Computed values

Task: estimate the optB88-vdW result for the point defect $\mathrm{Y_{Ta}}$ in tantalum diboride [P-3m1] (1 in every 18 substituted).
Answer: electronic density of states near the Fermi level (within about 0.4 eV) 0.314 states/eV per atom

Task: estimate the HISS result for a (10-10) film of Pt$_{2}$SnY (ca. 12 Å thick, outermost platinum exchanged for palladium).
Answer: electronic density of states near the Fermi level (within about 0.2 eV) 0.266 states/eV per atom

Task: estimate the HSEsol result for the (100) surface of RhNi [I41/amd] (5.4 Å film) (remark: doubtful).
Answer: net magnetic moment μ 1.13 μB/atom

Q: What does PET-OMAD-S (machine-learned potential) give for V$_{4}$W$_{3}$ [I4/mmm] (remark: without LO-TO splitting)?
A: The top zone-centre optical mode is 301 cm-1.

Task: estimate the DFT-HSE06 result for a dimolybdenum carbide(10-10) slab [P-31m] (4.5-Å-thick slab).
Answer: electronic density of states near the Fermi level (within about 0.2 eV) 0.708 states/eV per atom

Task: estimate the SOGGA11 result for the point defect $\mathrm{Ni_{Cr}}$ in CrMn$_{4}$W [F-43m] (1 in every 4 substituted).
Answer: substitution energy 0.00 eV

Task: estimate the r2SCAN+SOC result for the point defect $\mathrm{v_{Ta}}^{0}$ in MoRu$_{5}$Ta$_{2}$W$_{2}$ [P2/m] (30-atom cell, chemical potentials of the pure elements) (remark: doubtful: it includes the strain energy of another functional's geometry).
Answer: formation energy E$_{f}$ 1.82 eV

Task: estimate the r2SCAN+rVV10 result for the point defect $\mathrm{Zn_{Pd}}$ (next to 2 Mg, 4 Mn and 6 Pd) in MgMn$_{2}$Pd$_{5}$ [C2/m] (1 in every 20 substituted).
Answer: electronic density of states near the Fermi level (within about 0.4 eV) 0.360 states/eV per atom, spin polarization ratio near the Fermi energy 0.93 %, total spin magnetic moment of the cell 0.210 μ_B and largest single-site spin moment (m$_{max}$) 4.203 μ_B

Task: estimate the PET-OMAD-S (machine-learned potential) result for the point defect $\mathrm{Nb_{Te}}^{0}$ (site 2 of 3) in HfNbSeTe$_{3}$ [Pm] (24-atom cell, chemical potentials of the pure elements) (remark: doubtful: it includes the strain energy of another functional's geometry).
Answer: formation energy E$_{f}$ 3.42 eV

Q: What does r2SCAN+SOC give for a V$_{9}$W(0 1 0) slab [P2$_{1}$/m] (6.3-Å-thick slab) (remark: doubtful: it includes the strain energy of another functional's geometry)?
A: The surface formation energy is 2.79 J m⁻².

Task: estimate the SG4 result for Ga$_{2}$PdPtZr$_{2}$ [Amm2].
Answer: electronic density of states near the Fermi level (within about 0.4 eV) 0.605 states/eV per atom

Task: estimate the DFT-r2SCAN result for Co$_{5}$Cr$_{2}$NiS$_{8}$ [I-4m2].
Answer: D$_{calc}$ 4.481 g/cm3, average distance from each atom to its closest neighbor 2.164 angstrom, lattice constant a 7.196 angstrom, lattice parameter c 10.21 angstrom, Ni–neighbour distance averaged over the 4 closest atoms 2.222 angstrom and Co–neighbour distance averaged over the 4 closest atoms 2.182 angstrom

Task: estimate the DFT-HSE06 result for lithium orthoniobate [P2/c].
Answer: calculated widest band gap in the vicinity of the Fermi level 5.581 eV and calculated HOMO-LUMO gap 5.581 eV

Task: estimate the DFT (LDA) result for BaFeMnP$_{2}$ [I-4m2] (remark: doubtful).
Answer: net magnetic moment μ 0.26 μB/atom

Task: estimate the DFT-r2SCAN result for the point defect $\mathrm{v_{Si}}^{0}$ (site 2 of 4) in Ge$_{3}$Si$_{4}$ [I-4m2] (supercell of 28 atoms, under germanium-rich conditions).
Answer: formation energy E$_{f}$ 3.48 eV

Task: estimate the DFT-r2SCAN result for the (100) surface of BaCa4Te5 [C2/m] (13.1 Å film).
Answer: calculated smallest direct gap 1.622 eV

Q: What does DFT-HSE06 give for BrFFr$_{3}$H [C2/m]?
A: The calculated band-gap energy is 3.24 eV.

Task: estimate the DFT-r2SCAN result for an AlCuMg$_{2}$(1 1 0) slab [P4mm] (8.5-Å-thick slab).
Answer: electron work function 3.93 eV

Task: estimate the LAK result for NiPdPtTe$_{6}$ [P312] (remark: doubtful: it includes the strain energy of another functional's geometry).
Answer: formation energy referenced to the P-31m phases of Pd$_{2}$NiTe$_{6}$ and Pt$_{2}$NiTe$_{6}$ 2.781 meV atom⁻¹

Q: What does GAM give for CuScY [P4/nmm] (remark: doubtful: it includes the strain energy of another functional's geometry)?
A: The enthalpy of formation is 0.06 eV per atom.

Task: estimate the SevenNet-l3i5 (machine-learned potential) result for BaNbO$_{6}$SrTa [F-43m].
Answer: enthalpy of formation -2.82 eV per atom

Q: What does DFT-r2SCAN give for the point defect $\mathrm{v_{Ag}}^{0}$ (next to 3 Ag and 5 Au) in Ag$_{5}$Au$_{5}$Ba$_{2}$ [Pmmm] (24-atom cell, chemical potentials of the pure elements)?
A: The formation energy E$_{f}$ is 0.68 eV.

Task: estimate the DFT-r2SCAN result for a neutral Ag interstitial in PdAg15 [P-6m2] (32-atom cell, Ag-rich) (remark: doubtful).
Answer: formation energy E$_{f}$ 3.46 eV

Task: estimate the DFT-r2SCAN result for the point defect $\mathrm{As_{P}}^{0}$ in Al$_{2}$AsP [R-3m] (simulation box of 32 atoms).
Answer: electronic density of states near the Fermi level (within about 0.4 eV) 0.281 states/eV per atom

Q: What does r2SCAN+SOC give for the point defect $\mathrm{Cd_{W}}$ in Pt$_{2}$W [Immm] (1 in every 9 substituted)?
A: The electronic density of states near the Fermi level (within about 0.4 eV) is 0.525 states/eV per atom.

Task: estimate the vdW-DF-cx result for the point defect $\mathrm{Sn_{Mg}}$ in AuMgNNi$_{2}$ [P4/mmm] (1 in every 6 substituted).
Answer: electronic density of states near the Fermi level (within about 0.4 eV) 0.711 states/eV per atom

Task: estimate the DFT-HSE06 result for Co$_{3}$Fe$_{2}$NiPd$_{2}$ [P-1] (remark: doubtful: it includes the strain energy of another functional's geometry).
Answer: formation energy referenced to the C2/m phases of Fe$_{2}$Co$_{3}$Ni$_{3}$ and Fe$_{2}$Co$_{3}$Pd$_{3}$ 8.118 meV atom⁻¹

Q: What does N12-SX give for the (11-20) surface of HgIn4P4S [R3m] (6.2 Å film)?
A: The calculated band-gap energy is 1.49 eV.

Q: What does r2SCAN+D3(BJ)-ATM give for a neutral Nb vacancy (site 2 of 2) in TaNbP2 [C2] (36-atom cell, from the pure elements) (remark: doubtful)?
A: The formation energy E$_{f}$ is 4.88 eV.

Task: estimate the PBEsol+SOC result for the (110) surface of MnNiSn [F-43m] (4.1 Å film).
Answer: electronic density of states near the Fermi level (within about 0.2 eV) 0.882 states/eV per atom, largest single-site spin moment (m$_{max}$) 3.806 μ_B and largest orbital moment magnitude on any atom 0.018 μ_B

Task: estimate the r2SCAN+SOC result for the (001) surface of LaIn3Bi2 [C2/c] (4.6 Å film).
Answer: calculated band-gap energy 0.00 eV

Task: estimate the r2SCAN+rVV10 result for a vanadium-on-niobium substitution in fergusonite yttrium niobate [C2/c] (1 in every 4 substituted) (remark: doubtful: it includes the strain energy of another functional's geometry).
Answer: substitution energy 1.51 eV